First-principles data

- monoclinic Pt2Fe2V (C2/m), (100)-oriented surface, 8.9 Å slab: PBEsol (remark: doubtful) work function Φ 4.48 eV
- tetragonal Pt9MnLa2 (P4/mmm), neutral V_Pt defect (site 2 of 4), 24-atom cell, chemical potentials of the pure elements: PBEsol E_form 0.85 eV
- monoclinic FeMn5Ni6 (C2/m): PBEsol (remark: doubtful) density of states within about 0.4 eV of the Fermi energy 1.387 states/eV per atom, spin polarization ratio near the Fermi energy 4.29 %, largest local magnetic moment (spin contribution) 2.320 Bohr magnetons, E_mix (ref. NiFe and NiMn, both P2/m) 22.72 meV per atom
- monoclinic ZnHg4CdS6 (Cm), (010)-oriented surface, 18.4 Å slab: PBEsol computed Eg (direct) 0.560 eV
- hexagonal GaRhZr (P-62m), (10-10)-oriented surface, 6.2 Å slab: r2SCAN E_surf 2.14 J/m2
- Al2MgSe4, Ge_Al defect in a sheet, sublattice concentration 1/8: HSE06 (remark: doubtful) computed largest Eg near the Fermi energy 0.279 eV, total magnetic moment per cell 0.500 Bohr magnetons, largest local magnetic moment (spin contribution) 0.100 Bohr magnetons
- Al2SiSe (I-42d): PBEsol (remark: doubtful) average electronic part of the relative permittivity 10.58, long-wavelength refractive index n∞ averaged over polarisation directions 3.253
- orthorhombic PdCs2H2 (Pnnm), neutral V_Pd defect, supercell size: 30 atoms: HISS computed largest Eg near the Fermi energy 2.856 eV, computed HOMO-LUMO energy gap ΔEHL 2.856 eV
- orthorhombic Zr3PAs (Cmcm): r2SCAN mass density 6.225 g/cm^3, mean nearest-neighbour distance 2.601 Å, cell parameter a 3.626 Å, b-axis lattice constant 12.27 Å, c-axis length 9.103 Å, average distance between Zr and its 4 nearest neighbours 2.672 Å
- tetragonal Ga5As3Sb2 (I-4m2), (100)-oriented surface, 8.3 Å slab: HSE06 E_surf 0.57 J/m2
- HfGeSi2O8 (Cmm2), S substituting for O (next to 1 Ge, 1 Hf and 1 Si), 1 in 16: HSE06 (remark: doubtful) substitutional energy 4.31 eV
- Al8Ru, (100) surface slab, film thickness ~13 Å, {110}-oriented with respect to the parent cubic axes, Ti in place of the outermost Al: HSE06 density of states within about 0.2 eV of the Fermi energy 0.432 states/eV per atom, spin polarization ratio near the Fermi energy -3.66 %, largest local magnetic moment (spin contribution) 1.142 Bohr magnetons
- orthorhombic strontium arsenide (Immm), (010)-oriented surface, 11.9 Å slab: TM electron affinity 2.79 eV
- Sr2La4Sn3O2 (I4/mmm), (101) surface, 9.7 Å film: HISS+SOC electron affinity 2.22 eV
- CaRuP, (100) film, about 12 Å thick (on the ordered crystal's own axes), with La for the outermost Ca: HSE06 computed VBM–CBM gap 0.00 eV
- hexagonal Ti2ZrHf6 (P6/mmm), (10-10)-oriented surface, 4.2 Å slab: HSE06 density of states within about 0.2 eV of the Fermi energy 0.911 states/eV per atom
- rhombohedral Cd4MgS5 (R3m), (11-20)-oriented surface, 8.2 Å slab: HSE06 computed Eg (direct) 2.918 eV
- monoclinic Zr6C3O2 (C2/m), (110)-oriented surface, 4.7 Å slab: BEEF-vdW (remark: doubtful: it includes the strain energy of another functional's geometry) E_surf 2.38 J/m2
- tetragonal Sn4PtIr (P4/mmm): r2SCAN cell parameter a 4.533 Å, c-axis length 6.415 Å
- monoclinic Sn2SSe3 (Cm), 2D sheet, 1-layer slab: HSE06+D3 computed Eg (direct) 1.775 eV
- hexagonal Al3As2Sb (P63mc), neutral V_Sb defect, supercell size: 48 atoms: r2SCAN (remark: doubtful) total magnetic moment per cell 1 Bohr magnetons, largest local magnetic moment (spin contribution) 0.125 Bohr magnetons
- monoclinic BiPb2ScO6 (P21/c): MACE-MPA-0 (machine-learned potential) E_form -1.77 eV/atom
- HgGaTeI, sheet: WC (remark: doubtful) E_vac − E_VBM 5.55 eV
- TaPt2, (001) film, about 10 Å thick, with Ni for the outermost Pt: PBEsol mean nearest-neighbour distance 2.528 Å, height difference Δz between the highest and lowest atoms 6.748 Å, first-neighbor distance from a substitutional site to the film's host atoms 2.477 Å